Calculations on TaNb₂Mo₈ (C2/m) (biaxially strained by +1% in the (001) plane) with PET-OMat-S (machine-learned potential) yield an energy relative to the unstrained cell of 3.216 meV/atom and a mean in-plane stress, positive in tension of 3.171 GPa.
Calculations on MnAu₅ (Pmmn) (+2.4% biaxial strain in (100), no Poisson relaxation) with SevenNet-0 (machine-learned potential) yield an energy relative to the unstrained cell of 13.87 meV/atom and a mean in-plane stress, positive in tension of 4.981 GPa.
Calculations on SnSi₄ (I4̄m2) (biaxially strained by +2% in the (001) plane) with PET-MAD-S 1.6 (machine-learned potential) yield an energy relative to the unstrained cell of 6.747 meV/atom and a mean in-plane stress, positive in tension of 2.343 GPa.
With GGA-PBEsol, we obtain for X2-Y₂SiO₅ (C2/c) (biaxially strained by +1.5% in the (010) plane) an energy relative to the unstrained cell of 4.237 meV/atom and a mean in-plane stress, positive in tension of 3.594 GPa.
With SevenNet-l3i5 (machine-learned potential), we obtain for La₂TaNbO₈ (C2) (biaxially strained by +1.6% in the (100) plane) an energy relative to the unstrained cell of 2.508 meV/atom and a mean in-plane stress, positive in tension of 1.394 GPa.
With SevenNet-0 (machine-learned potential), we obtain for SnCd₃STe₃ (P3m1) (biaxially strained by -0.8% in the (112̄0) plane) an energy relative to the unstrained cell of 0.367 meV/atom and a mean in-plane stress, positive in tension of -0.211 GPa.
With PET-OMat-S (machine-learned potential), we obtain for L12 TiCo₃ (+3% biaxial strain in (110), no Poisson relaxation) an energy relative to the unstrained cell of 24.40 meV/atom and a mean in-plane stress, positive in tension of 10.41 GPa.
Calculations on Hf₅ZrSe₈ (P1) (ε_[001] = -1%, uniaxial) with PET-MAD-S 1.6 (machine-learned potential) yield an energy relative to the unstrained cell of 0.881 meV/atom and a uniaxial stress, positive in tension of -1.317 GPa.
Calculations on Gd2S3-type Y₂O₃ (ε_[010] = -3%, uniaxial) with r2SCAN meta-GGA yield an energy relative to the unstrained cell of 11.96 meV/atom and a uniaxial stress, positive in tension of -9.827 GPa.
With N12, we obtain for rock-salt GaN (Fm3̄m) (biaxially strained by -1.5% in the (110) plane) an energy relative to the unstrained cell of 6.276 meV/atom and a mean in-plane stress, positive in tension of -8.036 GPa.
Calculations on InGa₃Tl₄Se₈ (P3m1) (biaxially strained by +1% in the (0001) plane) with rev-vdW-DF2 yield an energy relative to the unstrained cell of 1.124 meV/atom and a mean in-plane stress, positive in tension of 0.669 GPa.
With r2SCAN meta-GGA, we obtain for Ba₂Sr₄N₃H₃ (C2/m) (biaxially strained by +1% in the (010) plane) an energy relative to the unstrained cell of 0.997 meV/atom and a mean in-plane stress, positive in tension of 0.763 GPa.
With GGA-PBEsol, we obtain for Sr₂AlNbO₆ (P4/mmm) ([001] axis strained by +2%, remaining dimensions unchanged) an energy relative to the unstrained cell of 3.867 meV/atom and a uniaxial stress, positive in tension of 5.165 GPa.
Calculations on Zr₃Au₂In (P4/mmm) ([001] axis strained by +2%, remaining dimensions unchanged) with r2SCAN meta-GGA (remark: doubtful) yield an energy relative to the unstrained cell of 4.797 meV/atom.
Calculations on CrB-type NbB (Cmcm) (ε_[100] = +1%, uniaxial) with PET-OMAD-S (machine-learned potential) yield an energy relative to the unstrained cell of 1.204 meV/atom and a uniaxial stress, positive in tension of 3.476 GPa.
With GGA-PBEsol, we obtain for chalcopyrite AgGaSe2 (I-42d) (+1.5% shear strain between [110] and [001]) an energy relative to the unstrained cell of 0.399 meV/atom and a shear stress of 0.347 GPa.
Calculations on rhombohedral S (R-3) (+2.25% biaxial strain in the (0001) plane) with PET-OMAD-S+D3(BJ) (machine-learned potential) (remark: doubtful: it relaxed to a cell whose proportions differ from the given one's by over 8%) yield an energy relative to the unstrained cell of 3.159 meV/atom and a mean in-plane stress, positive in tension of 1.099 GPa.
With MACE-MPA-0 (machine-learned potential), we obtain for Sr₄In₃AuN₄ (I4mm) (biaxially strained by -1.5% in the (001) plane) an energy relative to the unstrained cell of 3.130 meV/atom and a mean in-plane stress, positive in tension of -1.666 GPa.
With GGA-PBEsol, we obtain for FeCo₇ (Fm3̄m) (biaxially strained by -1% in the (001) plane) an energy relative to the unstrained cell of 2.157 meV/atom and a mean in-plane stress, positive in tension of -3.176 GPa.
With PET-OMAD-S (machine-learned potential), we obtain for LaPtPb₂Si (I4mm) (ε_[110] = +2.4%, uniaxial) an energy relative to the unstrained cell of 2.595 meV/atom and a uniaxial stress, positive in tension of 1.331 GPa.
With GGA-PBEsol, we obtain for Zn2SiO4 (I-42d) (-2% uniaxial strain along [001]) an energy relative to the unstrained cell of 1.207 meV/atom and a uniaxial stress, positive in tension of -1.604 GPa.
With GGA-PBEsol, we obtain for orthorhombic InVO₄ (biaxially strained by +1% in the (001) plane) an energy relative to the unstrained cell of 1.454 meV/atom and a mean in-plane stress, positive in tension of 1.715 GPa.
With SevenNet-0 (machine-learned potential), we obtain for Ti₄IrCo (P4/mmm) (applied [100]–[001] shear of +2.4%) an energy relative to the unstrained cell of 1.262 meV/atom and a shear stress of 1.118 GPa.
With PET-OMAD-S (machine-learned potential), we obtain for pyrochlore Ca₂Ta₂O₇ (biaxially strained by +1% in the (001) plane) an energy relative to the unstrained cell of 2.287 meV/atom and a mean in-plane stress, positive in tension of 2.829 GPa.